{"formula": "YSbO2S", "sg": "#11", "xc": "r2SCAN", "electron occupation of the 2p subshell per oxygen atom": 5.0, "VBM-referenced center of mass of the occupied O 2p partial DOS [eV]": -4.32, "electron occupation of the 3p subshell per sulfur atom": 4.8, "VBM-referenced center of mass of the occupied S 3p partial DOS [eV]": -1.69}
{"formula": "ScFeSi2", "sg": "#55", "xc": "r2SCAN", "density of states at the Fermi level [per eV per atom]": 0.45}
{"formula": "Ce2SCl4", "sg": "#15", "xc": "r2SCAN+U", "electron occupation of the 5d subshell per cerium atom": 1.6, "electron occupation of the 4f subshell per cerium atom": 1.2, "VBM-referenced center of mass of the occupied Ce 4f partial DOS [eV]": -0.21, "electron occupation of the 3p subshell per sulfur atom": 4.6, "VBM-referenced center of mass of the occupied S 3p partial DOS [eV]": -1.75, "electron occupation of the 3p subshell per chlorine atom": 5.4}
{"formula": "Y6TaO12", "sg": "R-3", "xc": "r2SCAN", "ratio of bulk modulus to shear modulus": 2.07, "longitudinal sound velocity [km s⁻¹]": 6.76, "shear sound velocity [km s⁻¹]": 3.67, "Debye sound velocity vD [km s⁻¹]": 4.09, "ΘD [K]": 511, "minimum phonon thermal conductivity [W/m-K]": 1.4}
{"formula": "TaZnGa", "sg": "#38", "xc": "r2SCAN", "electron occupation of the 4p subshell per gallium atom": 2.7, "barycentre of the filled part of the Ga 4p band referenced to the Fermi energy [eV]": -4.50}
{"formula": "FeCo2Pt", "sg": "#119", "xc": "HSE06", "calculated band gap [eV]": 0.0}
{"formula": "IrCuZnGa", "sg": "F-43m", "xc": "r2SCAN", "DOS(EF) (with SOC) [per eV per atom]": 0.37}
{"formula": "RbBa2NpS5", "sg": "#71", "xc": "r2SCAN+rVV10", "calculated minimum vertical gap between the valence and conduction bands [eV]": 0.74, "calculated band gap with SOC [eV]": 0.31}